First-principles data

reaction CHCHCHCHCHO* + O* → CHCHCHCHCO* + OH* on the Rh(111) surface by rev-vdW-DF2 (remark: a lower path, on which other bonds change too, may exist) => stretched C-H bond length in the TS geometry (bond breaking) 1.52 angstrom, length of the forming H-O bond in the transition state 1.21 angstrom, ν‡ (magnitude of the imaginary frequency, fixed slab) 1623 1/cm, net Bader charge of the adsorbate at the transition state -1.21 e, E_ZPE(TS) − E_ZPE(IS) -0.21 eV
reaction CCHCH₂CHCCH₂CH₂CO* + O* → CCHCH₂CHCCHCH₂CO* + OH* on the Ir(111) surface by rev-vdW-DF2 => stretched C-H bond length in the TS geometry (bond breaking) 1.34 angstrom, length of the forming H-O bond in the transition state 1.43 angstrom, ν‡ (magnitude of the imaginary frequency, fixed slab) 1294 1/cm, net Bader charge of the adsorbate at the transition state -1.39 e, E_ZPE(TS) − E_ZPE(IS) -0.16 eV
the reaction Ru(EtCp)(dmpd)* → Ru(cyclo[C(CHCH3)CHCHCHCH])(dmpd)* + H* on Ru(0001) precovered with 0.6 dmpd per nm², 1.59 nm² cell, dmpd: 2,4-dimethylpentadienyl by rev-vdW-DF2 => stretched C-H bond length in the TS geometry (bond breaking) 1.43 angstrom, ν‡ (magnitude of the imaginary frequency, fixed slab) 799 1/cm, net Bader charge of the adsorbate at the transition state -0.17 e, E_ZPE(TS) − E_ZPE(IS) -0.16 eV
dissociation of adsorbed C₂H₅ into adsorbed CH₃CH and H on the Al/Ni-terminated NiAl(110) surface by rev-vdW-DF2 => stretched C-H bond length in the TS geometry (bond breaking) 1.88 angstrom, ν‡ (magnitude of the imaginary frequency, fixed slab) 601 1/cm, net Bader charge of the adsorbate at the transition state -0.93 e, E_ZPE(TS) − E_ZPE(IS) -0.16 eV
H-transfer step from adsorbed CCHCHCHO to the Mo(321) surface, CCHCHCHO* → CCHCCHO* + H* by rev-vdW-DF2 => stretched C-H bond length in the TS geometry (bond breaking) 1.67 angstrom, ν‡ (magnitude of the imaginary frequency, fixed slab) 922 1/cm, net Bader charge of the adsorbate at the transition state -2.16 e, E_ZPE(TS) − E_ZPE(IS) -0.15 eV
reaction Ni(CH₂CHCH₂)₂* + O* → Ni(CH₂CHCH₂)(CH₂CHCH)* + OH* on the Ni(111) surface by rev-vdW-DF2 => stretched C-H bond length in the TS geometry (bond breaking) 1.44 angstrom, length of the forming H-O bond in the transition state 1.27 angstrom, ν‡ (magnitude of the imaginary frequency, fixed slab) 1553 1/cm, net Bader charge of the adsorbate at the transition state -1.16 e, E_ZPE(TS) − E_ZPE(IS) -0.16 eV